First-principles data

Sn2Ti4O9 [C2]
functional: r²SCAN
largest local moment: 0.42 μB
magnetisation μ0M: 0.00 T
E(lowest non-FM order) − E(FM): -15 meV per magnetic atom

Co5Ni10O16 [R-3m]
functional: r2SCAN+U
remark: the magnetic order is undecided
largest local moment: 2.58 μB
magnetisation μ0M: 0.04 T
E(lowest non-FM order) − E(FM): -87 meV per magnetic atom

RuVHf15Mg15B64 [P6/mmm]
functional: r²SCAN
remark: the magnetic order is undecided
largest local moment: 0.96 μB
magnetisation μ0M: 0.01 T
magnitude of the spin polarization at the Fermi level: 1 %

trirutile VTa2O6
functional: HSE
largest local moment: 2.18 μB
magnetisation μ0M: 0.00 T
E(lowest non-FM order) − E(FM): -7 meV per magnetic atom

CrMnBaCsN4 [Pbcm]
functional: r²SCAN
largest local moment: 0.86 μB
magnetisation μ0M: 0.00 T

Al3CuHf2 [P63/mmc]
functional: r²SCAN
largest local moment: 0.35 μB
magnetisation μ0M: 0.14 T
magnitude of the spin polarization at the Fermi level: 12 %
E(lowest non-FM order) − E(FM): 9 meV per magnetic atom

WCrMg2O6 [P1]
functional: r2SCAN+U
largest local moment: 2.45 μB
magnetisation μ0M: 0.00 T
E(lowest non-FM order) − E(FM): -17 meV per magnetic atom

V7N6 [R-3]
functional: r²SCAN
largest local moment: 1.34 μB
magnetisation μ0M: 0.00 T
magnitude of the spin polarization at the Fermi level: 0.00 %
E(lowest non-FM order) − E(FM): -55 meV per magnetic atom